Calculated properties

TiN(100) (clean surface), surface Ti atom (bonded to 5 N, and to N of the adsorbate; 0.1 Å below the adsorbate-free surface's top heavy atom) beside intact adsorbed Zr(NMe2)4, coverage 0.86 per nm² by r2SCAN+rVV10 → shortest bond length Ti-N 2.07 Å, longest bond length Ti-N 2.19 Å, bond length Ti-N (to the adsorbate) 2.35 Å